Computed values

Within DD-PBE0 on HSE06 geometries, Ge on Y's site next to a vacancy of Y in cubic Y2O3 [Ia-3] (charge -1, spin 1/2, on the Y site with 6 O at a mean 2.28 Å and the Y site with 6 O at a mean 2.28 Å, about C1 symmetry, nucleus: Y with 6 O at 2.20 to 2.50 Å, 2.22 Å from the atom with the most spin) (remark: this charge is never the stable one; the isotropic part lacks core polarization) is found to have an isotropic part of the ⁸⁹Y hyperfine tensor of 8.44 MHz and an anisotropic ⁸⁹Y hyperfine parameter b (A∥ = a + 2b) of -0.26 MHz.